Computed values

Mn-Sn compound Mn3Sn [#194], (0001) surface, film thickness 6.5 Å by DFT-LDA => magnetization M 2.21 μB per atom